Compound & Case & Theory & Remark & QCC C_Q for In-115 [MHz] \\
\hline
a-InGaZnO4 (cooling rate 3 K/ps) & In atom (bonded to 5 O at 2.07 to 2.21 Å), defect-free, quenched sample 3 & HSE06 on r²SCAN geometries & such values missed their lab check, which had only other elements; a learned potential made the glass & 228 \\